Hf1 Si2 (space group Cmcm), freestanding [100]-oriented nanowire, 0.82 nm in diameter,, 12 atoms per unit cell, composition Hf4Si8, T = 300 K, transport along the wire axis by PBEsol + non-self-consistent spin-orbit coupling on rescaled r2SCAN geometries (remark: not checked against measurements; partly reconstructed from the ideal cut) => ballistic conductance at -0.2 eV relative to the Fermi level 3.45 G₀, ballistic conductance at -0.1 eV relative to the Fermi level 3.03 G₀, ballistic conductance at +0.1 eV relative to the Fermi level 3.02 G₀, ballistic conductance at +0.2 eV relative to the Fermi level 2.97 G₀
reaction AlI3* → AlI2* + I* on Al-terminated γ-TiAl(110) precovered with 17.5 F per nm², cell cross-section 1.37 nm^2 by r2SCAN+rVV10//rev-vdW-DF2 (remark: the same calculation in rev-vdW-DF2 missed its lab check on clean surfaces' barriers; the surface itself rearranges; the layer rearranges into a higher form than its reference, and a lower one may exist; it may split as it lands; the layer has a lower arrangement that the search missed; the layer rearranges into a lower form than its reference; the search may have missed a lower arrangement of the layer; may include a further rebuilding of the surface; the path may rise further; only an estimate, as no saddle converged; the slab's lower magnetic state isn't used) => activation barrier relative to the adsorbed reactant 0.28 eV
the reaction RhCl(PF3)2* → RhCl(PF3)* + PF3* on Rh(211) precovered with 7.9 NH per nm², 1.78 nm² cell by rev-vdW-DF2 (remark: this method missed its lab check on clean surfaces' barriers; the saddle has no imaginary mode on a rigid slab; the top lies below the separated reactants or products) => ETS − E(gas-phase reactant) -2.49 eV
Ir(111) surface with a 1/4 ML (2×2) oxygen overlayer in fcc hollow sites, Ti atom (in Br3Ti; bonded to 3 Br, and to 2 O of the surface) of reacted TiBr4 (split into Br3Ti (on Ir and O) and Br (on Ir)), surface coverage 0.98 nm⁻² by r2SCAN on r2SCAN+rVV10 geometries (remark: other products may be lower) => ground-state Bader charge of Ti 1.96 e, final-state partial charge on Ti from Bader analysis, including the charge of the core hole 1.64 e, number of electrons gained by the adsorbate on core-hole formation from Bader analysis, which overestimates the charge transfer 1.16
Pt on Ti's site in amorphous TiB2, mean over sites by PBEsol on r2SCAN geometries (remark: not checked against measurements; a learned potential made the glass) => substitutional formation energy referenced to bulk Pt and bulk Ti 1.57 eV
Ag in hcp Ru at the symmetric tilt grain boundary with boundary plane (11-24) and rotation axis [1-100], 0.65 nm² per solute atom by DFT (PBEsol) (remark: the same calculation in r2SCAN missed its lab check) => ΔE_seg for the most stable segregation site, bulk Ru substitutional reference (negative = attractive) -1.20 eV
gallium zinc oxide (amorphous, 5 Ga per 1 Zn), Zn atom (bonded to 4 O at 1.89 to 2.02 Å), defect-free, melt-quenched sample 5 by LAK on r2SCAN geometries (remark: such values missed their lab check; a learned potential made the glass) => ⁶⁷Zn NMR quadrupolar coupling parameter C_Q 18.4 MHz
homogeneous gas reaction in which Mo(CH2CHCHCH2)2 oxidatively adds NH3 to afford MoH(CH2CHCHCH2)2(NH2) by transition-state theory with Eckart tunneling on PW6B95-D3(BJ)//ωB97X-D3(BJ) (remark: the same calculation in ωB97M-V missed its lab check on rates; needs a change of spin, so may be far slower; another path, which needs no crossing of spins, may set the rate; may be far slower at low pressure) => log10 k_HPL (singlet pathway, T = 100 °C, k in cm³/molecule/s) -16.7, log10 k_HPL (singlet pathway, T = 200 °C, k in cm³/molecule/s) -16.3, log10 k_HPL (singlet pathway, T = 300 °C, k in cm³/molecule/s) -16.1, log10 k_HPL (singlet pathway, T = 400 °C, k in cm³/molecule/s) -15.9
Al1 N1, complex formed by a hydrogen interstitial and aluminum-site beryllium, charge -1, spin 1/2, about Cs symmetry, nucleus: Al with 4 N at 1.87 to 1.91 Å, 3.86 Å from the atom with the most spin, mean of 2 alike by HSE06 hybrid DFT (remark: this charge is never the stable one; the isotropic part lacks core polarization) => a_iso(²⁷Al) 44.7 MHz, ²⁷Al dipolar hyperfine coupling b (A∥ = a_iso + 2b) 3.64 MHz
InGaZnO4, recoiling O atom, layered, Ga/Zn-ordered structure, axes b < a < c, bonded to 1 Ga and 3 In, 182-atom cell at 0 K, kicked about 3° off [001], 56° from pointing at a bonded neighbour, on a line that passes 1.7 Å from the O atom 4.5 Å ahead, one trajectory after a recoil of 15.7 eV by PBEsol on r2SCAN geometries (remark: not checked against measurements) => excess energy of the relaxed damaged cell over the undamaged cell 4.67 eV
α-SnO (space group P4/nmm), complex formed by tin-site yttrium and tin-site potassium, charge state 0 by r2SCAN meta-GGA (remark: such values missed their lab check) => initial-state O 1s BE shift vs. pristine bulk (one atom, 1.5 Å from defect center) -0.68 eV, initial-state O 1s BE shift vs. pristine bulk (one atom, 1.6 Å from defect center) -0.64 eV, ΔEB(O 1s) relative to the perfect crystal (initial state, mean of 2 atoms 3.1 Å from the defect centre) -0.29 eV, ΔEB(O 1s) relative to the perfect crystal (initial state, mean of 2 atoms 3.2 Å from the defect centre) -0.57 eV
amorphous In-Ga oxide (In:Ga = 2:1), Ga atom (bonded to 4 O; to 5 O without the defect; 3.04 Å from the defect) at interstitial H (charge +1; as a hydroxyl; nearest metals In at 2.3 Å, In at 2.6 Å, In at 2.7 Å, In at 2.7 Å and Ga at 3.0 Å) by r2SCAN meta-GGA (remark: such values missed their lab check; a learned potential made the glass) => ⁷¹Ga quadrupolar coupling constant C_Q 19.3 MHz, ηQ 0.89
cubic Y2O3 (space group Ia-3), Hf on Y's site next to Si on Y's site, charge 0, C1 symmetry, local vibrational mode: the 2nd highest of 3, mainly a stretch of O-Si by HSE06 at r2SCAN's lattice (remark: its lab check passed, but had no case like this) => mode frequency (harmonic) 760 cm⁻¹
monoclinic HfO2 (space group P21/c), S on O's site next to Ta on Hf's site, charge 0, spin 1/2, on the O site with 3 Hf at a mean 2.08 Å, about C1 symmetry, nucleus: Hf with 6 O at 2.04 to 2.34 Å and 1 S at 2.38 Å, 4.43 Å from the atom with the most spin by PBEsol on HSE06 geometries => spin density integrated over the atom's Voronoi cell 0.009 electrons
hydrogen-terminated 4H-SiC(0001) with one Si-H bond per top-layer Si atom, etch step (*C)3Si• + IF5(g) → (*C)3SiF + IF4(g) (the dangling bond taking F from IF5), supercell cross-section 0.98 nm² by RPBE//r2SCAN+rVV10 (remark: r2SCAN+rVV10 missed its lab check on barriers; no saddle was found; on the hexagonally stacked one of this polytype's two terraces; semilocal DFT tends to lower or remove radicals' barriers) => overall energy barrier (largest increase from any state to a subsequent one, including desorption) 0.07 eV
amorphous In-Ga-Zn oxide (In:Ga:Zn = 5:1:3), O atom (bonded to 2 In and 2 Zn; 3.37 Å from the defect) at an O vacancy holding one H (charge -1; as H on metal; the missing O was bonded to 1 In, 1 Ga and 1 Zn; nearest metals Zn at 1.5 Å, In at 2.1 Å, Ga at 2.5 Å, Zn at 3.3 Å and Zn at 3.4 Å) by r2SCAN meta-GGA (remark: such values missed their lab check; a learned potential made the glass; it may ionize in a larger cell; metals trap two of the electrons, and in HSE06 such forms are almost never as stable as charge +1; the sign means little, as η is near 1) => C_Q (e²qQ/h) of ¹⁷O -1.74 MHz, ηQ 0.91
Mg-Ti co-doped wurtzite Al0.67Sc0.33N with 4.17% Mg and 4.17% Ti on the cation sites, zero stress, single Al28Sc16Ti2Mg2N48 SQS, homogeneous polarization switching via the nonpolar h-BN-like phase by DFT-LDA (remark: the same calculation in r2SCAN+rVV10 missed its lab check; real films switch at far lower fields) => intrinsic coercive field for forward switching, from the steepest slope of the energy path 4.9 MV/cm, theoretical intrinsic coercivity from the steepest slope of the polarization-reversal path, backward 4.1 MV/cm
gas-phase reaction Rh(Me-amd)(CO)2 + CH4 → RhH(Me-amd)(CH3)(CO)2, Me-amd: N,N'-dimethylacetamidinate by ωB97X-D3(BJ) => activation entropy at 298 K and 1 bar relative to the separated reactants on the singlet surface -129.9 J/(mol K), ZPE contribution to ΔH‡ relative to the separated reactants on the singlet surface -4.2 kJ/mol
Ge, phosphorus-vacancy complex, at the measured lattice, charge -2, spin 1/2, about Cs symmetry, nucleus: Ge with 3 Ge at 2.48 to 2.53 Å, with the most spin, mean of 2 alike by r2SCAN on HSE06 geometries (remark: probably depends on the cell's size; sensitive to the k-mesh) => spin density integrated over the atom's Voronoi cell 0.150 electrons
bare cubic TaN(100), distorted, C atom (bonded to H, 2 C and Mg; one of 4 alike) of intact adsorbed MgCp2, coverage 0.65 per nm² by PBEsol ΔSCF on r2SCAN+rVV10 geometries (remark: its lab check passed, but had no case like this; the thin slab distorts; the surface is metastable, as it has a lower form; partly dissociated, with a bond stretched by over 18%; the slab is probably too thin, so it may be 0.4 eV off) => C 1s core-level binding energy (CLBE, Fermi-level reference, aligned to one measured peak) 285.17 eV
clean (-111) facet of m-ZrO2, band of the antisymmetric Si-C stretch of CH3 bonded to Si (mixed with the rock of CH3 bonded to Si; 2 modes per cell) at the reacting site after the step SiMe3(NMe2) → SiMe3* + NMe2*, supercell cross-section 1.3 nm² by rev-vdW-DF2 (remark: the product may have lower forms) => mean bond length ⟨r⟩ of the stretching bonds 1.878 Å
gas-phase reaction Ru(C2H5)Cp(CO)2 + C6H5OH → Ru(OC6H5)Cp(CO)2 + C2H6, second reactant: a molecular model of a phenolic hydroxyl; surface modeled: an oxidised carbon mask, or a resist by ωB97X-D3(BJ) => interatomic distance R(Ru-O) of the newly created bond in the first product 2.04 Å, Mayer bond order between the newly bonded Ru and O atoms in the first product 0.64, Hirshfeld charge q(Ru) in the first product 0.39 e, length of the newly formed H–C bond in the second product 1.10 Å, MBO(H–C) for the new bond in the second product 0.98
the gas-phase protolysis SiI2(CH3)(N(CH3)2) + HI → SiI3N(CH3)2 + CH4 by transition-state theory with Eckart tunneling on r2SCAN-D4//ωB97X-D3(BJ) (remark: the same calculation in ωB97M-V missed its lab check on rates) => log₁₀ of the second-order rate constant (cm³ molecule⁻¹ s⁻¹) in the infinite-pressure limit at 100 °C -39.2, log₁₀ of the second-order rate constant (cm³ molecule⁻¹ s⁻¹) in the infinite-pressure limit at 200 °C -33.9, log₁₀ of the second-order rate constant (cm³ molecule⁻¹ s⁻¹) in the infinite-pressure limit at 300 °C -30.4, log₁₀ of the second-order rate constant (cm³ molecule⁻¹ s⁻¹) in the infinite-pressure limit at 400 °C -28.0
indium gallium oxide (amorphous, 1 In per 2 Ga), Ga atom (bonded to 4 O; 3.84 Å from the defect) at an O vacancy (charge +2; the missing O was bonded to 1 In and 2 Ga; nearest metals Ga at 1.7 Å, Ga at 2.0 Å, In at 2.5 Å, Ga at 3.0 Å and Ga at 3.0 Å) by r2SCAN meta-GGA (remark: such values missed their lab check; a learned potential made the glass; the sign means little, as η is near 1) => ⁷¹Ga quadrupolar coupling constant C_Q 17.5 MHz, ηQ 0.99